Computed values

- LiScSi2O6 [C2/c], (001) surface, 5.0 Å film: HSE06 surface energy σ 1.41 J m-2
- lithium calcium antimonide LiCaSb [Pnma], (001) facet, film thickness 16.4 Å: HSE12 E_vac − E_VBM 2.92 eV
- intermetallic YbMgSn [P-62m], (10-10) facet, film thickness 19.5 Å: SevenNet-l3i5 (machine-learned potential) surface energy σ 0.72 J m-2
- Nb4RhPt3 [P4/mmm], (110) surface, 9.9 Å film: r2SCAN avg. NN distance rNN 2.747 Å, height difference between the highest and lowest nuclei in the film 7.928 Å, minimum nearest-neighbour distance 2.713 Å